Calculated properties

compound	symmetry	functional	remark	formation energy from the elements [eV atom⁻¹]
Cd3Zn4S5Se2	R3m	PBEsol	-	-0.65
AgFe2SbTe4	I-42m	r²SCAN	not the ground state	0.06
BaIn2	P6/mmm	PET-OMAD-S (machine-learned potential)	-	-0.44
Ru2Mn	P-3m1	MACE-MPA-0 (machine-learned potential)	not the ground state	0.20